Simulation summary

* low-density amorphous InGaZnO4 (4.75 g/cm³), O atom (bonded to 2 Ga and 1 Zn; 2.50 Å from the defect) at interstitial H (charge -1; as a hydroxyl; nearest metals Zn at 2.5 Å, In at 2.8 Å, Ga at 2.9 Å, In at 2.9 Å and Ga at 3.5 Å): r2SCAN (remark: not checked against measurements; a learned potential made the glass; it may ionize in a larger cell; metals trap two of the electrons, and in HSE06 such forms are almost never as stable as charge +1; includes a lasting rearrangement of the glass; without the cell's charged background, about 0.2 eV higher per unit of positive charge; with the core hole its sign may differ) initial-state O 1s binding-energy shift (relative to its element's mean in the defect-free film) -0.08 eV, initial-state O 1s binding-energy shift (relative to the same atom without the defect) 0.31 eV
* amorphous In-Zn oxide (In:Zn = 1:3), O atom (bonded to 4 Zn; 3.43 Å from the defect) at an O vacancy holding one H (charge +1; as H on metal; the missing O was bonded to 1 In and 3 Zn; nearest metals Zn at 1.9 Å, In at 2.1 Å, Zn at 2.3 Å, Zn at 2.8 Å and Zn at 3.2 Å): r2SCAN (remark: not checked against measurements; a learned potential made the glass; without the cell's charged background, about 0.2 eV higher per unit of positive charge; with the core hole its sign may differ) initial-state O 1s binding-energy shift (relative to its element's mean in the defect-free film) 0.07 eV, initial-state O 1s binding-energy shift (relative to the same atom without the defect) 0.15 eV